Simulation summary

Crystal	Symmetry	System	Method	Remark	Result
Ca4ZnSn2	R-3m	-	HSE06	doubtful: it includes the strain energy of another functional's geometry	enthalpy of formation -0.6 eV per atom
C7H8N4S	#4	at 2 GPa	TASK	-	calculated Eg 3.0 eV
C4N5S3	#2	at 3 GPa	r2SCAN	-	electronic density of states near the Fermi level (within about 0.4 eV) 0.153 states/eV per atom
Mo3Fe	Pm-3n	on the lattice of V3Fe	PBEsol	doubtful	electronic density of states near the Fermi level (within about 0.2 eV) 1.257 states/eV per atom